Simulation summary

| compound | space group | functional | ΔE_f [eV atom⁻¹] |
|---|---|---|---|
| SrZn₂PAs | P4mm | GGA-PBEsol | -0.56 |
| TaNb₂P₃ | Imm2 | PET-OMat-S (machine-learned potential) | -0.96 |